Within HSE06, Co7 W1 (Fm-3m) ((001) biaxial strain, ε = +2%) is found to have a calculated VBM–CBM gap of 0.00 eV.
Within PBEsol, Am1 O2 (Fm-3m) is found to have a highest spin moment of any atom of 5.236 μB.
Ca3Sc4O9 (R3) was studied in HSE06, where its calculated minimum direct band gap equals 5.796 eV.
Within r2SCAN, RuAsSe (P21/c) (on the lattice of FeAsSe) is found to have a reciprocal of the direction-averaged inverse hole effective mass of 0.742 m_0.
Within r2SCAN, LaYFe2CSi2 (Cm) (+2.4% uniaxial strain along [010], other dimensions held) is found to have a calculated VBM–CBM gap of 0.00 eV.
Within rVV10, C2H4N2S2 (P21/c) is found to have a calculated VBM–CBM gap of 2.08 eV.
Within PBEsol, Mn3 Mo1 Pd12 (P4/mmm) is found to have a calculated VBM–CBM gap of 0.00 eV.
Within PBEsol, Sn4SSeTe2 (P4/mmm) is found to have a formation energy per atom of -0.31 eV per atom.
Within GW (G₀W₀@PBEsol), Al3 As4 Ga2 P1 (Imm2) (at the lattice parameters of In2Al3PAs4) is found to have a calculated minimum direct band gap of 1.585 eV.
Within HSE06, Al2 C2 Cr3 Nb1 (P3m1) is found to have an elastic stiffness constant C33 of 350.3 GPa, an elastic stiffness constant C44 of 169.4 GPa, a Poisson's ratio from the Hill-averaged bulk and shear moduli of 0.217, a polycrystalline longitudinal sound velocity of 8.253 km/s, a polycrystalline transverse sound velocity of 4.960 km/s and a Debye temperature from elastic constants of 721.3 K.
Al13C2 (R-3m) was studied in HSE06, where its mean atomic volume equals 20.6 Å3/atom.
Ca1 O6 Se1 Si1 (P312) was studied in RPA@r²SCAN, where its formation energy per atom equals -2.16 eV per atom.
Within PET-MAD-S 1.6 (machine-learned potential), Ba1 Si1 Zn2 (P63/mmc) is found to have a formation energy per atom of -0.23 eV per atom.
Within HSE06+D3, Sc4S2TeSeCl4 (Cm) is found to have a mean Sc-site bond distance (CN = 6) of 2.626 Å.
Al1 Cu1 Pt2 W2 (P21/m) ((001) biaxial strain, ε = -3%) was studied in EAM (force field), where its mean atomic volume equals 15.1 Å3/atom.
Within SevenNet-l3i5 (machine-learned potential), Al4 Cu1 Ti5 (P4/mmm) (remark: without LO-TO splitting) is found to have a highest Γ-point phonon frequency of 322 cm⁻¹.
Within r²SCAN-L, As1 Ga2 In2 Sb3 (R-3m) (-2.25% strain applied along the [0001] axis) is found to have a total energy per atom referenced to zero strain of 2.499 meV atom⁻¹ and a σ_uniaxial (tensile > 0) of -0.769 GPa.
Within PBEsol, Cd5 S3 Se2 (Cm) is found to have a mean atomic volume of 26.1 Å3/atom.
Within GW (G₀W₀@r²SCAN), Hf1 Rb4 Se4 (I-42m) is found to have a calculated minimum direct band gap of 4.122 eV.
Within PET-OMat-S (machine-learned potential), Co1 S8 Ti4 (C2/m) is found to have a mean atomic volume of 17.2 Å3/atom.
Within HSE06, As1 Au5 S4 (P-1) is found to have a calculated VBM–CBM gap of 0.00 eV.
B2 Ca1 Te4 (I4/m) was studied in PBEsol, where its elastic stiffness constant C11 equals 47.43 GPa, its elastic stiffness constant C12 equals 15.45 GPa, its elastic stiffness constant C13 equals 3.31 GPa, its elastic stiffness constant C33 equals 84.01 GPa and its elastic stiffness constant C44 equals -0.32 GPa.
MgRhNiIn (F-43m) was studied in rSCAN, where its mean atomic volume equals 15.0 Å3/atom.
Al2 As1 Ga1 N2 (P3m1) was studied in PBEsol, where its formation energy per atom equals -0.68 eV per atom.